We ran DFT-r2SCAN on Fe2GeS4 in I-42m and found that its energy by which FM order is favored over the best competing order is -98 meV per magnetic atom.
When Tl2NaO2Cl3 in Pmmn is calculated with DFT-HSE06, the computed minimum direct energy gap is 0.76 eV.
When layered perovskite Ti3La2K2O10 is calculated with r²SCAN+rVV10, the modulus of elasticity in shear is 61 GPa and the E is 157 GPa.
When Na7O2I3 in I4/mmm is calculated with DFT-HSE06, the computed minimum direct energy gap is 3.56 eV.
When Na2PtPb3 in Cmcm is calculated with DFT-r2SCAN, the computed VBM–CBM gap is 0.00 eV.
When Ge2RuI6 in C2/m is calculated with r²SCAN+rVV10, the computed VBM–CBM gap is 0.65 eV.
When HgAl2Te2Cl4 in P21 is calculated with r²SCAN+D4, the net spin moment is 0.00 μB per atom.
When Y2RbSbS5 in Cmc2_1 is calculated with r²SCAN+rVV10, the volume is 25.9 Å³ per atom.
When Na5Fe2Cr3S10 in C2/m is calculated with DFT-r2SCAN, the formation energy per atom is -1.09 eV/atom.
When Lu2WO6 (lutetium tungsten oxide) in P312 is calculated with DFT-r2SCAN, the net spin moment is 0.00 μB per atom.
We ran r²SCAN+U on dolomite-type MnSnB2O6 and found that its formation energy per atom is -2.38 eV/atom.
We ran DD-r²SCANH on BePO3F in P1 and found that its computed VBM–CBM gap is 12.21 eV.
We ran DFT-r2SCAN on B4CO4 in Cmc21 and found that its net spin moment is 0.00 μB per atom.
When CsCuCl2 (cesium copper chloride) in I-42d is calculated with DFT-PBE, the volume is 29.4 Å³ per atom.
When NaMgAs in R-3m is calculated with r²SCAN+rVV10, the mass density is 2.94 g/cm3 and the crystal binding energy relative to isolated atoms is 2.77 eV/atom.
When TlY3F10 in Fm-3m is calculated with r²SCANh, the net spin moment is 0.00 μB per atom.
When PtF6 (platinum fluoride) in R-3 is calculated with DFT-r2SCAN, the volume is 13.6 Å³ per atom.
We ran r²SCAN+rVV10 on NaTlBaO3 (sodium thallium barium oxide) in C2/c and found that its net spin moment is 0.00 μB per atom.
We ran DFT-r2SCAN on W2OsB (tungsten osmium boride) in Pnma and found that its formation energy per atom is -0.11 eV/atom.
We ran DFT-HSE06 on double perovskite OsCoCa2O6 and found that its Eg^HSE06 is 0.94 eV.
When Pb2Pt5O12 (lead platinum oxide) in R-3 is calculated with r²SCAN+rVV10, the modulus of elasticity in shear is 23.1 GPa and the E is 60.7 GPa.
When SrMn2P2 (strontium manganese phosphide) in P-3m1 is calculated with DFT-PBE, the largest site-resolved magnetic moment is 3.04 μ_B, the net magnetization is 0.00 T, the abs((N_↑ − N_↓)/(N_↑ + N_↓)) at EF is 0.0 % and the energy by which FM order is favored over the best competing order is -134 meV per magnetic atom.
When CaMgAu2 in Fm-3m is calculated with DFT-r2SCAN, the computed VBM–CBM gap is 0.00 eV.
When ordered Rb0.5Na2.5As in P-3m1 is calculated with r²SCAN+rVV10, the volume is 27.6 Å³ per atom.